Simulation summary

ordered IrCoSi₀.₇₅Ge₀.₂₅ (Pm)
functional: DFT (PBEsol)
calculated VBM–CBM gap: 0.00 eV

SnPt2S3Se3 (P3m1), -1.6% biaxial strain in the (0001) plane
functional: EV93
remark: doubtful
electron band mass: 0.51 m_0

YBrClI (P1̄), ε_[010] = -0.5%, uniaxial
functional: rVV10
remark: doubtful
electron band mass: 1.22 m_0

PbH₄ (C2/c), at 2 GPa
functional: r²SCAN+D3(BJ)
calculated lowest direct band-gap energy E_dir: 4.122 eV

In4AlP4As (R3m), -1% biaxial strain in the (11-20) plane
functional: PET-OMAD-S+D3(BJ) (machine-learned potential)
V/N: 23.9 A^3/atom

U2Pt2In (P4/mbm)
functional: hybrid DFT (HSE06)
remark: not the ground state
N(E) within ~0.2 eV of E_F: 0.557 states/eV per atom
spin polarization near the Fermi level: 0.90 %
largest local magnetic moment (spin contribution): 1.992 μB

AlYPAs (Cm)
functional: hybrid DFT (HSE06)
calculated VBM–CBM gap: 0.73 eV

PbSi₆C₃Ge₄ (Imm2)
functional: mTASK
N(E) within ~0.4 eV of E_F: 0.151 states/eV per atom

ordered LaCo₂Si₀.₅Ge₀.₅N (Amm2), ferromagnetic order
functional: BEEF-vdW
remark: doubtful: it includes the strain energy of another functional's geometry
formation energy: -0.62 eV per atom

Ca2N2S (C2/c), at 4 GPa
functional: MS-PBEl
N(E) within ~0.2 eV of E_F: 0.476 states/eV per atom

C₁₄H₈Fe₂N₆O₄S₄ (P1̄)
functional: HSE06+D3
distance from Fe to its farthest first-shell neighbor: 1.763 Å

Ag₆Au₂Sb (Immm)
functional: BEEF-vdW
V/N: 19.5 A^3/atom